| compound | symmetry | method | result |
|---|---|---|---|
| Ni₂PtCu₂Ga₂ | C2/m | r2SCAN meta-GGA | elastic constant (C46) -2.9 GPa |
| SrYAgS₃ | C2/m | r2SCAN meta-GGA | elastic constant (C11) 108 GPa; elastic constant (C12) 33.4 GPa; elastic constant (C13) 44.5 GPa; elastic constant (C22) 119 GPa; elastic constant (C23) 42.9 GPa; elastic constant (C33) 104 GPa |
| CaIr₂Ga₃ | Cmcm | r2SCAN meta-GGA | elastic constant (C44) 58.7 GPa; elastic constant (C55) 42.1 GPa; elastic constant (C66) 29.9 GPa |
| Sr3Sc2O5Se | P4/mmm | r2SCAN meta-GGA | elastic constant (C11) 181 GPa; elastic constant (C12) 99.3 GPa; elastic constant (C13) 48.5 GPa; elastic constant (C33) 112 GPa; elastic constant (C44) 29.2 GPa; elastic constant (C66) 80.8 GPa |
| Y₂Ni₃PdGe₄ | P4̄m2 | r2SCAN meta-GGA | elastic constant (C11) 209 GPa; elastic constant (C12) 67.8 GPa; elastic constant (C13) 110 GPa; elastic constant (C33) 202 GPa; elastic constant (C44) 66.3 GPa; elastic constant (C66) 36.1 GPa |
| alpha-Zn₂V₂O₇ | C2/c | r2SCAN meta-GGA | elastic constant (C46) -2.0 GPa |
| Ca₄N₂Te | Cmcm | r2SCAN meta-GGA | elastic constant (C11) 129 GPa; elastic constant (C12) 23.8 GPa; elastic constant (C13) 31.0 GPa; elastic constant (C22) 96.1 GPa; elastic constant (C23) 52.4 GPa; elastic constant (C33) 110 GPa |
| Mg3Pd2In2 | R-3m | r2SCAN meta-GGA | elastic constant (C11) 146 GPa; elastic constant (C12) 102 GPa; elastic constant (C13) 30.5 GPa; elastic constant (C33) 106 GPa; elastic constant (C44) 25.1 GPa; elastic constant (C14) 0.3 GPa |